According to DFT-PBEsol, the (101) face of nickel oxide (space group P4₂/mmc) (7.3 Å film) has an average nearest-neighbor distance of 1.821 angstrom, a slab thickness between the outermost nuclei of 5.973 angstrom and a shortest interatomic distance of 1.768 angstrom.